r²SCAN gives hexagonal lithium rhenate(VII) (LiReO$_{4}$) (space group P6$_{3}$mc, hexagonal) a mass density of 2.84 g/cm^3, a formation energy with respect to competing phases of 20 meV/atom and an atomisation energy per atom of 5.39 eV/atom. Experimentally, LiReO4 (phase not stated) has a density of 4.61 g/cm³.